Computed values

gaseous SiF3Br (name: bromotrifluorosilane) was studied in binary-encounter-Bethe (BEB) theory on Hartree-Fock orbitals with an ωB97M-V threshold (remark: not checked against measurements; its ionization threshold is unsure), where its total electron-impact ionization cross section at 200 eV equals 6.96 Å², its total electron-impact ionization cross section at 500 eV equals 4.39 Å² and its total electron-impact ionization cross section at 1000 eV equals 2.74 Å². Within binary-encounter-Bethe (BEB) theory on Hartree-Fock orbitals with an ωB97M-V threshold, gaseous TiF4(CO) (name: carbonyltetrafluorotitanium) (remark: not checked against measurements; its ionization threshold is unsure; Hartree-Fock's electronic state may differ from DFT's) is found to have a total electron-impact ionization cross section at 200 eV of 8.07 Å², a total electron-impact ionization cross section at 500 eV of 5.43 Å² and a total electron-impact ionization cross section at 1000 eV of 3.49 Å². Within binary-encounter-Bethe (BEB) theory on Hartree-Fock orbitals with an ωB97M-V threshold, gaseous SO2H2 (name: dihydridodioxosulfur) (remark: not checked against measurements) is found to have a total electron-impact ionization cross section at 200 eV of 4.99 Å², a total electron-impact ionization cross section at 500 eV of 3.10 Å² and a total electron-impact ionization cross section at 1000 eV of 1.92 Å². Within binary-encounter-Bethe (BEB) theory on Hartree-Fock orbitals with an ωB97M-V threshold, gaseous B(O)H (name: hydridooxoboron) (remark: not checked against measurements) is found to have a total electron-impact ionization cross section at 200 eV of 2.79 Å², a total electron-impact ionization cross section at 500 eV of 1.71 Å² and a total electron-impact ionization cross section at 1000 eV of 1.06 Å². gaseous XeF4 (name: xenon tetrafluoride) was studied in binary-encounter-Bethe (BEB) theory on Hartree-Fock orbitals with an ωB97M-V threshold (remark: not checked against measurements), where its total electron-impact ionization cross section at 200 eV equals 6.71 Å², its total electron-impact ionization cross section at 500 eV equals 4.45 Å² and its total electron-impact ionization cross section at 1000 eV equals 2.84 Å². Within binary-encounter-Bethe (BEB) theory on Hartree-Fock orbitals with an ωB97M-V threshold, gaseous i-C3F7CN (name: heptafluoroisobutyronitrile) (remark: not checked against measurements) is found to have a total electron-impact ionization cross section at 200 eV of 11.6 Å², a total electron-impact ionization cross section at 500 eV of 7.79 Å² and a total electron-impact ionization cross section at 1000 eV of 5.00 Å².